First-principles data

Formula  Symmetry  System  Theory  Remark  Result  measured
1T-PdSe2  No. 164  pressurized to 20 GPa  BLYP  -  lowest optical phonon at the zone centre (negative if imaginary) 109.6 cm⁻¹  -
Sc3PtRh2Ga3  P-62m  -  PET-OMAD-S (machine-learned potential)  -  lowest optical phonon at the zone centre (negative if imaginary) 86.09 cm⁻¹  -
LaLuZrGa2 intermetallic  No. 119  pressurized to 2 GPa  DFT-HSE06  -  lowest optical phonon at the zone centre (negative if imaginary) 87.96 cm⁻¹  -
barium platinum bismuth oxide BaPtBiO6  No. 149  -  DFT-HSE06  doubtful: the run may have ended in a false, metastable or unconverged electronic or spin state  lowest optical phonon at the zone centre (negative if imaginary) -402.1 cm⁻¹  -
Cd5S4Se  No. 160  -  Stillinger-Weber (force field)  -  lowest optical phonon at the zone centre (negative if imaginary) 49.36 cm⁻¹  -
CoSb3  Im-3  at 0.5 GPa  DFT-r2SCAN  -  lowest optical phonon at the zone centre (negative if imaginary) 82.20 cm⁻¹; mean lattice thermal conductivity at 300 K 12.79 W/(m K); mean lattice thermal conductivity at 300 K with a single isotope of each element 12.94 W/(m K)  CoSb3 (Im-3) at ambient pressure: thermal conductivity 10.3 W/(m K) (300 K, approximate)
ZrTiFe2  P4/mmm  -  DFT-r2SCAN  -  lowest optical phonon at the zone centre (negative if imaginary) 127.9 cm⁻¹  -
Li2SiF6  P-31m  -  SevenNet-0+D3(BJ) (machine-learned potential)  -  lowest optical phonon at the zone centre (negative if imaginary) 159.1 cm⁻¹  -
LiYSSe  R3m  -  PET-OMAD-S+D3(BJ) (machine-learned potential)  -  lowest optical phonon at the zone centre (negative if imaginary) 145.7 cm⁻¹  -
V4PdZn intermetallic  No. 123  -  PET-OMat-S (machine-learned potential)  -  lowest optical phonon at the zone centre (negative if imaginary) 40.08 cm⁻¹  -
CrAu2Pd intermetallic  No. 123  -  MACE-MPA-0 (machine-learned potential)  -  lowest optical phonon at the zone centre (negative if imaginary) 85.53 cm⁻¹  -
Al2Co2GeSi  No. 74  -  DFT-r2SCAN  -  lowest optical phonon at the zone centre (negative if imaginary) 146.1 cm⁻¹  -
Ag2In2SSe4Zn  No. 8  -  PET-OMat-S (machine-learned potential)  -  lowest optical phonon at the zone centre (negative if imaginary) 27.55 cm⁻¹  -
lead chloride PbCl4  No. 15  -  LDA+SOC  -  lowest optical phonon at the zone centre (negative if imaginary) 30.20 cm⁻¹  -
francium cesium potassium iodide Fr2CsK3I6  No. 12  -  DFT-PBEsol  -  lowest optical phonon at the zone centre (negative if imaginary) 28.80 cm⁻¹; mean electronic relative permittivity 2.976; long-wavelength refractive index (mean over directions) 1.725  -
lanthanum cobalt silicide LaCo2Si  No. 166  -  DFT-PBEsol  -  lowest optical phonon at the zone centre (negative if imaginary) 83.37 cm⁻¹  -